Computed values

r2SCANh predicts that CoF2 in P42/mnm (on the lattice of MnF2) has a net magnetic moment of 0.0 μB/atom. PBE predicts that NaBaZrBiO6 in P4/nmm (remark: doubtful) has a mean electron effective mass of 0.38 m_e. r2SCAN gives Re3MoO12 in Im-3m (remark: doubtful: it includes the strain energy of another functional's geometry) a formation energy of -1.8 eV/atom. r2SCAN gives Co3C in Pnma (-3.6% [100] uniaxial strain) a density of states within about 0.4 eV of the Fermi level of 0.826 states/eV per atom, a spin polarisation near the Fermi level of -61.12 % and a largest spin moment on one atom of 1.312 μB. r2SCAN gives RuCu2Al6 in I4/mmm a calculated band gap of 0.0 eV. PBEsol+D3(BJ) predicts that Ga2AlAs3 in P3m1 (+3% biaxial strain in the (0001) plane) has a calculated smallest direct gap of 0.310 eV. r2SCAN predicts that TaVMoC2 in R3m (+1.5% [1-100] uniaxial strain) has a volume of 12 Å³/atom. HSE06@PBE gives Ga5AlAs6 in P3m1 (keeping the Ga5AlP6 lattice) a calculated smallest direct gap of 1.752 eV. PET-OMAD-S (machine-learned potential) predicts that Ta3VO10 in Pm (at p = 9 GPa) has a volume of 12 Å³/atom. HSE06@PBE predicts that LaY3O6 in Cm has a calculated band gap of 5.9 eV. optB88-vdW predicts that Zr2Pd3AlCl2 in I-4m2 has a density of states within about 0.2 eV of the Fermi level of 0.523 states/eV per atom. HSE06 gives In3AlO6 in R3 a calculated smallest direct gap of 3.469 eV. PBEsol predicts that Sr2BiTaO6 in R-3 ((0001)-plane biaxial strain: +2%) has a lattice constant a of 6.113 Å, a lattice constant c of 13.96 Å, a density of 7.288 g/cm³, a mean distance to the nearest neighbour of 2.146 Å, a shortest distance from Ta to its first shell of neighbours of 2.006 Å and a longest distance from Ta to its first shell of neighbours of 2.006 Å. LDA gives CuCoPtNi in Pmmm a density of 13.51 g/cm³, a mean distance to the nearest neighbour of 2.529 Å, a lattice constant a of 3.562 Å, a lattice constant b of 3.592 Å, a lattice constant c of 3.615 Å and a mean distance from the Cu site to its 12 nearest neighbours of 2.538 Å. PBEsol predicts that TaCoAl in Cmmm has a longest distance from Al to its first shell of neighbours of 2.756 Å. PET-OMat-S (machine-learned potential) predicts that FeCo2PdB4 in Pm has a bulk modulus of 265 GPa. LDA predicts that In3GaP4 in I-43m has a density of states within about 0.2 eV of the Fermi level of 0.375 states/eV per atom. PBE+SOC gives Ru3SiGe4 in P3m1 (-0.75% biaxial strain in the (0001) plane) a density of states within about 0.2 eV of the Fermi level of 0.728 states/eV per atom. PBEsol gives ordered Ta0.5Nb0.5N in Imm2 ((001)-plane biaxial strain: -3%) a longest distance from Nb to its first shell of neighbours of 2.239 Å and a strain normal to the (001) plane of 1.496 %. rSCAN predicts that HfPd2Te4Se2 in P3m1 ((0001)-plane biaxial strain: -0.8%) has a density of states within about 0.2 eV of the Fermi level of 0.451 states/eV per atom. WC predicts that ordered Sn0.25Si0.75O2 in Fmm2 (at p = 3 GPa) (remark: doubtful) has a hole mass (harmonic mean over directions) of 1.892 m_e. PBE predicts that a sheet of MoS2 (-2% uniaxial strain along a shortest lattice vector) has an energy relative to the unstrained cell of 4.834 meV/atom and a uniaxial stress, positive in tension of -2.699 N/m. r2SCAN predicts that ordered ScTe0.5Se0.5 in P3m1 (-2.25% uniaxial deformation along [1-100], cell otherwise fixed) has a calculated band gap of 0.0 eV. GFN1-xTB (tight binding) predicts that In3Ga2AlN6 in Cm has a volume of 15 Å³/atom.